Calculated properties

* methyl-terminated amorphous SiO2 with residual OH (2.8 Si-CH3 and 1.4 OH per nm²), a model of SiOCH, reaction [C4H10O3Si]H* + RuO4 → [C4H10O3Si]RuO3(OH)* at a full inhibitor layer of butyltrihydroxysilane (bound by Si(nBu)(OH)3 → SiC4H11O3* + H*; 2.8 per nm²), less one molecule per cell,, 1.45 nm² supercell, gas pressure 10 Pa: transition-state theory on HSE06-D3(BJ)//r2SCAN+rVV10 (remark: not checked against measurements; an unconfirmed saddle; one patch of a glass that a learned potential made; the slab may have a lower form; with estimated vibrations) log10 of the forward rate constant from the adsorbed state (s⁻¹) at 250 °C -3.3